{"formula": "TiSTe", "case": "neutral V_{Ti} center in a sheet, supercell of 36 atoms at an in-plane biaxial strain of +3%, chemical potentials of the pure elements", "xc": "MACE-MPA-0 (machine-learned potential)", "energy of formation [eV]": 3.83}
{"formula": "NaHS(010) surface", "sg": "P2_1/m", "case": "9.0 Å thick film", "xc": "DFT (r2SCAN)", "γ_surf [J/m2]": 0.32}
{"formula": "Zn3Cd2MgO6", "case": "(10-10)-oriented film, ~10 Å slab cut parallel to the {11-20} planes of the hexagonal parent structure", "xc": "DFT (PBE)", "ionization potential [eV]": 5.77}
{"formula": "Ge5SiAsP5", "sg": "Cm", "case": "sheet, 1 layer", "xc": "PBEsol+D3(BJ)", "remark": "doubtful: it includes the strain energy of another functional's geometry", "E_f [eV/atom]": 0.13}
{"formula": "Tl2HF", "case": "isolated sheet", "xc": "DFT (PBE)", "remark": "doubtful", "ionization potential [eV]": 4.68}
{"formula": "Ga2TeSe", "sg": "R3m", "case": "isolated sheet, layer count 4", "xc": "DFT (LDA)", "remark": "doubtful", "ionization potential [eV]": 4.54}
{"formula": "Cd4SSe3", "sg": "Cm", "xc": "DFT (PBE)", "unit-cell parameter a [Å]": 16.04, "unit cell dimension b [Å]": 4.342, "lattice parameter c [Å]": 7.517, "ρ [g/cm3]": 5.162, "average nearest-neighbour interatomic distance [Å]": 2.631, "conventional unit-cell parameter β [degrees]": 118.0}
{"formula": "ZnMnCl4", "sg": "C2/m", "case": "isolated sheet, 1 layer thick", "xc": "r²SCAN+rVV10", "net magnetization [Bohr magnetons per atom]": 0.83}